When a free-standing [100] NW (diameter 0.75 nm) of Ru2Al3 in I4/mmm (10 atoms per repeat, as Al6Ru4, 300 K, current along the wire) is calculated with DFT-r2SCAN (remark: not checked against measurements; magnetic here, unlike the bulk, perhaps spuriously; functionals differ widely on its moments; another spin state competes), the ballistic conductance G_b with E_F shifted by -0.2 eV is 4.24 G₀, the ballistic conductance G_b with E_F shifted by -0.1 eV is 4.85 G₀, the ballistic conductance G_b with E_F shifted by +0.1 eV is 4.60 G₀ and the ballistic conductance G_b with E_F shifted by +0.2 eV is 4.66 G₀. We ran RPBE//rev-vdW-DF2 on SiH3 adsorbed on Ni-terminated δ-Ni2Si(100) (axes b < a < c) precovered with 2.9 CH2CHCH2 per nm² (1.05 nm² cell) (remark: the same calculation in rev-vdW-DF2 missed its lab check on clean surfaces; the layer rearranges into a higher form than its reference, and a lower one may exist) and found that its formation energy w.r.t. SiH4(g) + H2(g) is -0.36 eV and its change in adsorbate binding energy from the clean surface (positive = weakened, negative = strengthened) is 0.94 eV. We ran ωB97M-V//ωB97X-D3(BJ) on gaseous BCpMe2 (name: (cyclopentadienyl)dimethylborane) and found that its proportion of C 2p character in the vertically ionised molecular orbital is 96 % and its RMS radius of the orbital vacated by vertical ionization is 1.7 angstrom. We ran DFT-HSE06 on Co on Zr's site in monoclinic ZrO2 in P21/c (charge +2, spin 5/2, about C1 symmetry, nucleus: Zr with 7 O at 2.02 to 2.28 Å, 3.93 Å from the atom with the most spin) (remark: hardly checked against measurements for such a metal; a lower, rearranged state exists; the ground state is unsure; the isotropic part lacks core polarization) and found that its axial hyperfine parameter b of ⁹¹Zr (defined by A∥ = a + 2b) is -0.14 MHz. When substitutional As on the N site in wurtzite indium(III) nitride (neutral, 1e20 defects/cm³, averaged over directions) is calculated with HSE06 (partly with r2SCAN force constants) + T-matrix and Boltzmann transport (remark: the same calculation in r2SCAN missed its lab check), the phonon thermal conductivity at room temperature with mean free paths limited to 20 nm by boundary scattering is 10.1 W/(m·K), the phonon thermal conductivity at room temperature with mean free paths limited to 100 nm by boundary scattering is 21.9 W/(m·K) and the phonon thermal conductivity at room temperature with mean free paths limited to 1000 nm by boundary scattering is 40.4 W/(m·K). We ran r2SCAN molecular dynamics on one impact of a neutral 50 eV Ar atom on bare (0001) surface of α-quartz SiO2, closed by siloxane bridges (incident along the normal, aimed at a point 0.1 Å from the highest Si atom, on a line that passes 1.57 Å from O at the top and 1.51 Å from O 0.1 Å below the top, slab at 0 K, depths below the host's highest atom, negative above it) (remark: one trajectory, not a mean) and found that its projectile depth at 0.8 fs is -3.12 angstrom, its projectile depth at 5 fs is -2.47 angstrom, its projectile depth at 9.2 fs is -1.82 angstrom, its projectile depth at 13.6 fs is -1.18 angstrom, its projectile depth at 18.9 fs is -0.58 angstrom and its projectile depth at 20.1 fs is -0.51 angstrom. When NH2(ads) on Ru(10-15) at a preadsorbed p-cymene coverage of 0.6 nm⁻² (1.69 nm² cell, cymene: p-cymene) is calculated with optB88-vdW//rev-vdW-DF2 (remark: the same calculation in rev-vdW-DF2 missed its lab check on clean surfaces; the search may have missed a lower arrangement of the layer; the clean surface's cell may differ in width), the change in adsorbate binding energy from the clean surface (positive = weakened, negative = strengthened) is 0.04 eV. When a Ga atom (bonded to 4 O at 1.82 to 1.88 Å) (the highest in coupling of 3 such) in a-GaZnO (Ga:Zn = 1:1) (defect-free, quenched sample 4) is calculated with LAK on r2SCAN geometries (remark: such values missed their lab check; a learned potential made the glass), the C_Q (e²qQ/h) of ⁷¹Ga is 13.4 MHz. When the adsorbed product of the step O-H* + Ga(NMe2)3 → O-Ga(NMe2)2* + HNMe2 on surface-hydroxylated m-HfO2(-111) (2.3 OH_t and 2.3 OH_br per nm²) (coverage 0.76 per nm²) is calculated with r2SCAN on r2SCAN+rVV10 geometries (remark: the product may have lower forms), the adsorbate-induced vacuum level shift relative to the adsorbate-free surface is -0.61 eV. When the reaction B-O + CH3OH → B-OCH3 + H-O of one molecule with one B-O bond in BPSG with an atomic ratio B:P:Si = 3:2:14 (modeled as Si28B6P4O75) (at one 1.35 Å bond picked for a low product, with the attacked B bonded to 3 O, and the leaving O to 1 B and 1 Si at an angle of 155° to the bond) is calculated with r2SCAN+rVV10 (remark: the glass is a bond-switching model), the zero-point energy correction to the pre-reaction complex energy (relative to the free gas and the empty glass) is 0.09 eV. When an O atom (bonded to 3 In and 1 Zn at 1.97 to 2.28 Å) in a-InZnO (In:Zn = 1:2) (defect-free, quenched sample 6) is calculated with LAK on r2SCAN geometries (remark: such values missed their lab check; a learned potential made the glass), the electric quadrupole coupling constant C_Q of the O-17 nucleus is -2.05 MHz. We ran DFT-HSE06 on Se on S's site in free-standing monolayer GeS (puckered) (remark: depends on the cell's size; the defect holds the carrier little better than the perfect sheet does; the carrier is lower when delocalised; such values missed their lab check) and found that its E(1+/0) - E_VBM is -0.41 eV, its E_CBM - E(1+/0) is 2.86 eV and its vacuum-referenced (+1/0) charge transition level is -6.00 eV.